{"compound": "Ni3InN(100)", "space_group": "Pm-3m, No. 221", "system": "sites: 1", "method": "RPA, on RPBE's structures", "H adsorption energy (RPA) [eV]": -0.07}